Simulation summary

HSE06 run on interstitial hydrogen near the interface between amorphous La2O3 and the underlying amorphous HfO2, depth of 3.8 Å in amorphous HfO2 from interface 1, 1 O neighbor(s) in charge state +1, 2 Hf and 2 La neighbor(s) in charge state -1 (remark: one site in one model; its depth differs with its charge; this method missed its lab check) finished: effective electron correlation energy, U_eff, of the defect in charge state 0 = -3.90 eV
HSEsol run on zircon-type hafnium silicate, Si(Hf)–Si(Hf) center, minimum-energy configuration at every charge state (remark: not checked against measurements) finished: ε(0/2-) − E_v = 4.30 eV, ∂(ε(0/-2) − E_VBM)/∂P = 70 meV/GPa, d[E_C − ε(0/-2)]/dP = -48 meV/GPa
optB88-vdW//rev-vdW-DF2 run on adsorbed SiH2CH3 on the Co/Si-terminated (100) surface of CoSi at a cyclopentadienyl precoverage of 1.9 nm⁻², surface cell area 1.56 nm² (remark: the same calculation in rev-vdW-DF2 missed its lab check on clean surfaces) finished: reaction energy to form it from the gases CH4, SiH4 and H2 = -0.95 eV
LAK with a full core hole on r2SCAN geometries run on amorphous InGaZnO4 of low density (4.75 g/cm³), O atom (neighbours Ga at 1.77 Å (which has 4 O), Ga at 1.79 Å (4 O); 2.46 Å from the defect) at an O vacancy (charge 0; the missing O was bonded to 1 In, 2 Ga and 1 Zn; nearest metals Ga at 1.6 Å, In at 2.1 Å, Ga at 2.2 Å, Zn at 2.5 Å and Ga at 2.9 Å), 1 eV broadening, energy scale calibrated to ZnO's measured peak (remark: not checked against measurements; a learned potential made the glass) finished: O K-edge absorption intensity at the top of peak 1 of 4 (as a cross section) = 0.89 Mb, oxygen K-edge photoabsorption cross section at peak 2 of 4 = 0.76 Mb, O K-edge XAS peak height (absolute cross section, 3rd of 4 peaks) = 0.42 Mb, σ_peak (O K-edge, peak 4 of 4) = 0.38 Mb
rev-vdW-DF2 run on CH3CH2OH adsorbed on Ru(0001) with a precoverage of 4.9 C2H5 nm⁻², surface cell area 1.02 nm² (remark: the layer has a lower arrangement that the search missed; the search may have missed a lower arrangement of the layer) finished: smallest bond length between O of the adsorbate and Ru of the surface = 2.34 Å, longest C-H bond length in the adsorbate = 1.11 Å, d_C–C of the adsorbed species = 1.51 Å, r(C–O) within the adsorbate = 1.45 Å, r(O–H) within the adsorbate = 0.99 Å
HISS run on H interstitial adjacent to the As-terminated GaAs(001)/Al2O3 interface, 7.3 Å into the GaAs from interface 2, the lower As-terminated (001) face of GaAs against Al2O3, bonded to 1 As + 1 Ga at charge +1, bonded to 1 Ga at charge -1, Fermi level at the VBM of GaAs, against H2 molecules (remark: one site in one model; its depth differs with its charge; not checked against measurements) finished: ΔH_f (q = -1) = 2.71 eV
r2SCAN on PBEsol geometries run on nickel monoaluminide [Pm-3m, #221], Cu randomly substituted for Ni, concentration 12% on the nickel sublattice, 6.1 per 100 sites overall finished: approximate percentage of the projected density of states at E_F on Ni atoms = 86 %, approximate percentage of the projected density of states at E_F on Al atoms = 10 %, approximate percentage of the projected density of states at E_F on Cu atoms = 4 %
PBEsol on HSE06 geometries run on zinc-blende indium phosphide [F-43m, #216], Va(P)–N(P) center, defect charge 0, electron spin 1/2, point symmetry ~C1 (remark: this charge is never the stable one) finished: summed spin population Σρ(In) = 0.55 electrons, summed spin population Σρ(N) = 0.09 electrons, summed spin population Σρ(P) = 0.36 electrons
r²SCAN run on Ga2O3 in the amorphous phase, O atom (bonded to 3 Ga; 3.13 Å from the defect) at interstitial H (charge +1; as a hydroxyl; nearest metals Ga at 2.4 Å, Ga at 2.4 Å, Ga at 2.8 Å, Ga at 3.0 Å and Ga at 3.3 Å) (remark: such values missed their lab check; a learned potential made the glass) finished: ¹⁷O quadrupolar coupling constant C_Q = 5.74 MHz, EFG asymmetry parameter η = 0.41
HSE06 run on wurtzite aluminum nitride [P63mc, #186], Mn(Al), total magnetic moment 3 μB for q = +1 and 4 μB for q = 0 finished: ε(+/0) − E_v = 1.32 eV, E_c − ε(+/0) = 4.27 eV
LAK on r2SCAN geometries run on amorphous InGaZnO_x (In/Ga/Zn molar ratio 1/3/2), O atom (bonded to 2 Ga and 2 Zn at 1.88 to 2.03 Å), non-defective cell, melt-quench realization 6 (remark: such values missed their lab check; a learned potential made the glass; the sign means little, as η is near 1) finished: ¹⁷O quadrupolar coupling constant C_Q = 1.83 MHz
r²SCAN run on zinc-blende cadmium telluride [F-43m, #216], H(i)–H(i) center, charge 0, D2d symmetry, atom: the other of the defect's two H, with 1 H as neighbours finished: single-atom spring constant k_max along the stiffest direction with all other atoms clamped = 33.8 eV/Å², second-largest eigenvalue of the single-atom Hessian (all other atoms frozen) = 0.69 eV/Å², harmonic ZPE(H) − ZPE(D) = 51 meV
RPBE on rescaled rev-vdW-DF2 geometries run on atomic B on the Si-terminated C49-TiSi2(021) surface, axes a < c < b, 1.2 B atoms/nm², most stable site (remark: the same calculation in rev-vdW-DF2 missed its lab check on pure metals; the real surface would probably be partly covered by its own adatoms) finished: adsorption energy of B relative to gas-phase BH3 − 3/2 H2 (negative = exothermic) = -0.54 eV
r²SCAN run on Mn substituting for Si at the tetragonal MoSi2(110)/Ti-terminated TiN(111) coincidence interface, A = 0.71 nm² per solute, coincidence lattice of 4:9 surface meshes, azimuthal rotation 0.1°, TiN strained by 0.9% and 0.6% (remark: not checked against measurements; an idealized interface, with no sites tried inside the TiN) finished: minimum segregation energy over all sites, relative to a substitutional site in bulk MoSi2 (negative if bound) = -0.46 eV
r2SCAN with HSE06 band edges run on alpha-quartz germanium dioxide, Ag(Ge), dopant-favourable growth limit, (Δμ_Ag, Δμ_Ge) = (0, -3.08) eV with respect to the elements (remark: an unsure finite-size correction; not checked against measurements) finished: defect formation energy ΔH_D,q (q = -3, E_F = E_V) = 17.21 eV
r2SCAN molecular dynamics run on bare Mo(110) surface, one impact of a neutral 50 eV Ar atom, 55° off normal, 0 K slab, initial line of flight 1.26 and 1.00 Å from two Mo atoms of the top layer, depth z positive into the slab from the outermost host atom (remark: one trajectory, not a mean) finished: distance from the projectile to the nearest atom at 0.8 fs = 4.22 Å, distance from the projectile to the nearest atom at 5 fs = 3.74 Å, distance from the projectile to the nearest atom at 9.2 fs = 3.31 Å, distance from the projectile to the nearest atom at 13.4 fs = 2.96 Å, distance from the projectile to the nearest atom at 17.6 fs = 2.73 Å, distance from the projectile to the nearest atom at 21.8 fs = 2.64 Å